Calculations on Zr₂Pd₂Zn in P4/mbm, tetragonal with r²SCAN yield a N(E_F) of 0.73 per eV per atom.
Calculations on TlCeAgS3 in Cmcm with r²SCAN+rVV10 yield a calculated direct gap E_g,dir with spin-orbit coupling included of 0.63 eV.
Calculations on elpasolite Cs₂NaLuF₆ with r²SCAN yield a bulk elastic modulus of 39 GPa.
Calculations on GdZn₃N₃ in P6₃/mmc, hexagonal with r²SCAN yield an average Bader volume per Gd atom of 14.0 Å³, an average Bader volume per Zn atom of 11.2 Å³ and an average Bader volume per N atom of 13.4 Å³.
Calculations on C14H10Br2CuN4 in P21/c with r²SCAN+rVV10 yield a single-crystal elastic constant C46 of -3.1 GPa.
Calculations on Tl6SCl4 in P4/mnc with r²SCAN+rVV10 shifted to the HSE06 gap yield an ordinary refractive index at 589 nm of 2.68 and a refractive index for 589 nm light polarised parallel to the c-axis of 3.00.
With r²SCAN, we obtain for Ca₃Ir₃Ge₈ in C2/m, monoclinic a width of the hyperbolic frequency range of 0.00 eV and an average interband ε₂ between 800 and 2500 nm of 47.
With r²SCAN, we obtain for Nb₃GaC in Cmcm, orthorhombic a single-crystal elastic constant C11 of 290 GPa, a single-crystal elastic constant C12 of 193 GPa, a single-crystal elastic constant C13 of 158 GPa, a single-crystal elastic constant C22 of 269 GPa, a single-crystal elastic constant C23 of 122 GPa and a single-crystal elastic constant C33 of 385 GPa.